Simulation summary

| formula | space group | case | theory | result |
|---|---|---|---|---|
| HfTaGaC (hafnium tantalum gallium carbide) | P-3m1 | (11-20)-plane biaxial strain: -0.5% | r2SCAN+SOC | theoretical band-gap energy 0.0 eV |
| Zr2RuIn | P4/mmm | - | mBEEF | atomic volume 20 Å^3/atom |
| Li2HgSnSeTe3 | Cm | - | MACE-MPA-0 (machine-learned potential) | atomic volume 32 Å^3/atom |
| lithium niobate-type magnesium metatitanate | - | -0.5% axial strain in the [0001] direction | r²SCAN | strain energy per atom 0.240 meV atom⁻¹; axial stress under uniaxial loading (tensile positive) -1.224 GPa |
| Cu2CdSnTe4 (copper cadmium tin telluride) | I-42m | +2.25% axial strain in the [100] direction | LDA | strain energy per atom 1.577 meV atom⁻¹; axial stress under uniaxial loading (tensile positive) 0.856 GPa |
| Mg3Zn2Se2Te3 | R3m | (10-10)-plane biaxial strain: +1% | GGA-PBEsol | lattice parameter a 4.277 Å; cell length c 53.87 Å; density ρ 4.305 g/cm3; average distance from each atom to its closest neighbor 2.597 Å; shortest Mg–neighbor distance in the first coordination shell 2.582 Å; longest Mg bond length in the first coordination shell 2.804 Å |
| BaMgHfSe4 (barium magnesium hafnium selenide) | P4/nbm | - | GGA-PBEsol | electron effective mass 0.76 m_e |
| Ta2Ti3C2N3 | P3m1 | - | AM05 | DOS near EF (about ±0.2 eV) 0.841 states/eV per atom; largest local magnetic moment (spin contribution) 0.000 μ_B |
| HfPdAgGa | F-43m | - | LAK | DOS near EF (about ±0.2 eV) 0.332 states/eV per atom; mean Fermi velocity ⟨vF⟩ 5.530 10⁵ m/s |
| zinc-blende GaN | F-43m | +1.2% biaxial strain in the (110) plane | LDA | strain energy per atom 4.062 meV atom⁻¹; avg. in-plane stress (+ = tension) 4.808 GPa |
| VWS3Se | P3m1 | - | v2-sregTM | DOS near EF (about ±0.2 eV) 0.173 states/eV per atom; DOS spin polarization near EF -53.61 %; largest local magnetic moment (spin contribution) 0.856 μ_B |
| Ca3Al2Te6 (calcium aluminum telluride) | R3 | (0001) plane strained biaxially by -3%, remaining dimensions unchanged | vdW-DF3-opt2 | theoretical band-gap energy 1.3 eV |